DFT results

crystal	symmetry	case	functional	remark	result
Ba2YPd3Sb4	C222	Pt substituting for Pd (4-fold site), 1 in 9	MS-PBEl	doubtful: it includes the strain energy of another functional's geometry	substitution energy E_sub 0.08 eV
Cs₂NaScH₆	-	thin film exposing the (110) face, thickness ≈ 9 Å, F substituted for the outermost H	PBEsol	-	height difference Δz between the highest and lowest atoms 8.890 angstrom; substituent–host nearest-neighbor distance in the film 1.920 angstrom
Co₂Cu₂Ni	No. 12	-	r²SCAN	-	isotropic Poisson ratio (VRH) 0.345; longitudinal sound speed in the polycrystalline material 5.465 km s⁻¹; polycrystalline transverse sound velocity 2.660 km s⁻¹; elastic Debye temperature θ_D 399.8 K
MgAu₂F₈	No. 12	-	PET-MAD-S 1.6+D3(BJ) (machine-learned potential)	without LO-TO splitting	top zone-centre optical mode 607 cm-1
Ni₃Pd₃InSn	No. 6	-	MACE-MPA-0 (machine-learned potential)	-	polycrystalline transverse sound velocity 2.106 km s⁻¹; elastic Debye temperature θ_D 286.9 K
AuAsTe4	C2/m	-	PET-OMat-S (machine-learned potential)	without LO-TO splitting	top zone-centre optical mode 160 cm-1
Cu₃Au₅In	No. 44	-	SOGGA	-	formation energy -0.06 eV atom⁻¹
AcGaF₆	No. 166	-	GAM	-	relative permittivity ε_r (electronic contribution, averaged over directions) 2.521; mean long-wavelength refractive index 1.588; birefringence (n_e − n_o) 0.027